{"formula": "ScRhAu2", "sg": "P4/mmm", "case": "W-on-Sc substitution (WSc), 1 in 8", "xc": "DFT-LDA", "remark": "doubtful: it includes the strain energy of another functional's geometry", "substitution energy [eV]": 4.95}
{"formula": "HfNi4Au", "sg": "F-43m", "case": "Pd substituting for Ni, 1 in 16", "xc": "r2SCAN+rVV10", "substitution energy [eV]": 0.11}
{"formula": "La8Ge3AsTe4", "sg": "R-3m", "case": "Cl substituting for Te (site 2 of 2), 1 in 8", "xc": "r²SCAN", "substitution energy [eV]": -0.27}
{"formula": "NiAs-type ScTe", "case": "Hf-on-Sc substitution (HfSc), 1 in 24", "xc": "TM", "remark": "doubtful: it includes the strain energy of another functional's geometry", "substitution energy [eV]": 1.51}
{"formula": "LuAlB2O6", "sg": "R-3", "case": "Cl substituting for O, 1 in 24", "xc": "DFT-LDA", "remark": "doubtful: it includes the strain energy of another functional's geometry", "substitution energy [eV]": 6.99}
{"formula": "ZrCuGa", "sg": "F-43m", "case": "Hf-on-Zr substitution (HfZr), 1 in 8", "xc": "r2SCAN-L", "remark": "doubtful: it includes the strain energy of another functional's geometry", "substitution energy [eV]": 0.23}
{"formula": "Ga5Al3P6As2", "sg": "Cm", "case": "C substituting for P (site 4 of 6), 1 in 12", "xc": "r2SCAN+D3(BJ)-ATM", "substitution energy [eV]": 3.00}
{"formula": "Sc3Zn9Al2", "sg": "C2/m", "case": "Zr-on-Sc substitution (ZrSc) (12-fold site), 1 in 6", "xc": "r2SCAN+rVV10+SOC", "remark": "doubtful: it includes the strain energy of another functional's geometry", "substitution energy [eV]": 0.28}
{"formula": "ilmenite-type ZnTiO3", "sg": "R-3", "case": "Na substituting for Ti, 1 in 8", "xc": "GGA-PBEsol", "substitution energy [eV]": 10.27}
{"formula": "KAg2", "sg": "P63/mmc", "case": "Hf substituting for K, 1 in 12", "xc": "SCAN+rVV10", "remark": "doubtful: it includes the strain energy of another functional's geometry", "substitution energy [eV]": 1.99}
{"formula": "SrGe2P2", "sg": "R-3m", "case": "C substituting for P, 1 in 14", "xc": "r²SCAN", "remark": "doubtful: it includes the strain energy of another functional's geometry", "substitution energy [eV]": 2.47}
{"formula": "YRu2Ga2B", "sg": "P4/mmm", "case": "Au-on-Ru substitution (AuRu), 1 in 8", "xc": "HSE", "remark": "doubtful: it includes the strain energy of another functional's geometry", "substitution energy [eV]": 2.08}